Nb1 Pd1 Te5 (No. 62) by r2SCAN+rVV10 → net magnetic moment μ 0.00 μ_B/atom
KSc2V4Si8O24 (C2/m) by r²SCAN → net magnetic moment μ 0.00 μ_B/atom
Ca3 In3 S16 Sc8 (No. 194) by r2SCAN+rVV10 → net magnetic moment μ 0.00 μ_B/atom
Ag16 Mg7 Pd1 Se32 Si8 (No. 1) by HSEsol → net magnetic moment μ 0.00 μ_B/atom
As1 S6 Sc5 (No. 2) by r²SCAN → net magnetic moment μ 0.00 μ_B/atom
Ni2In2O7 (Fd-3m) by r²SCAN → net magnetic moment μ 0.00 μ_B/atom
Cr5 Mn2 O12 Sb1 (No. 164) by r2SCAN+U → net magnetic moment μ 0.25 μ_B/atom
Al1 Be1 N4 P1 Zn1 (No. 7) by r²SCAN → net magnetic moment μ 0.00 μ_B/atom
chalcopyrite ZnSiP2 (No. 122) by r²SCAN → net magnetic moment μ 0.00 μ_B/atom
La3ThN4 (Pm-3m) by r²SCAN → net magnetic moment μ 0.00 μ_B/atom
Cs3 Hf1 O4 Rb1 (No. 46) by r2SCAN+rVV10 → net magnetic moment μ 0.00 μ_B/atom
Ba1 O6 W2 (No. 12) by r2SCAN+U (remark: the magnetic order is undecided) → net magnetic moment μ 0.22 μ_B/atom
Ir8 O36 Pb3 Sr9 (No. 146) by r²SCAN → net magnetic moment μ 0.00 μ_B/atom
Ba1 O7 Re1 Sb1 (No. 148) by r²SCAN → net magnetic moment μ 0.00 μ_B/atom
α-AgGaO2 (No. 166) by HSE06+D3 → net magnetic moment μ 0.00 μ_B/atom
ordered MgTe0.25Se0.75 (No. 164) by r2SCAN+rVV10 → net magnetic moment μ 0.00 μ_B/atom
Al5 As4 Li1 Se1 Te1 (No. 26) by r2SCAN+rVV10 → net magnetic moment μ 0.00 μ_B/atom
MgIn2Te4 (R-3m) by HSE06+D3 → net magnetic moment μ 0.00 μ_B/atom
Gd2 O6 Ru1 (No. 19) by r²SCAN → net magnetic moment μ 1.78 μ_B/atom
K5Zr8W44Bi8 (P4/mmm) by r2SCAN+rVV10 (remark: the magnetic order is undecided) → net magnetic moment μ 0.01 μ_B/atom
C7 V8 (No. 212) by r²SCAN → net magnetic moment μ 0.00 μ_B/atom
Mn5Ge3 (P63/mcm) by r²SCAN → net magnetic moment μ 1.93 μ_B/atom; vs lab value: saturation moment per atom 1.56 μB (hexagonal Mn5Si3 (D8_8) type, earlier measurement)
Ge6 Lu2 Ni1 (No. 12) by BEEF-vdW → net magnetic moment μ 0.00 μ_B/atom
RbSr4BiCu2O8 (P-1) by r²SCAN → net magnetic moment μ 0.00 μ_B/atom
Bi1 Co1 O3 (No. 11) by r2SCAN+U → net magnetic moment μ 0.00 μ_B/atom
hexagonal antiperovskite Ba3SbN by r2SCAN+rVV10 → net magnetic moment μ 0.00 μ_B/atom
ScHf2S6 (P-3m1) by r2SCAN+rVV10 → net magnetic moment μ 0.00 μ_B/atom
Cs3Ti8O8N4 (P-3m1) by r²SCAN → net magnetic moment μ 0.00 μ_B/atom
MgPtAl2O6 (P-1) by r²SCAN → net magnetic moment μ 0.00 μ_B/atom
Ge4 La3 Ru4 (No. 139) by r²SCAN → net magnetic moment μ 0.00 μ_B/atom
F1 Mo1 Na1 O3 (No. 11) by r²SCAN → net magnetic moment μ 0.00 μ_B/atom
Ca1 Cd3 Cl1 H1 Hg3 O7 (No. 12) by r2SCAN+rVV10 → net magnetic moment μ 0.00 μ_B/atom